Computed values

Crystal, Space group, Functional, Remark, Heat of formation [eV/atom]
BiSbTe3, Cm, r2SCAN+rVV10, doubtful: it includes the strain energy of another functional's geometry, -0.1
TiMoGe, P3m1, TPSS, -, 0.0